With r²SCAN, we obtain for In(SO4)(OH) (C2/c) a distance to the next valence band of 0.09 eV.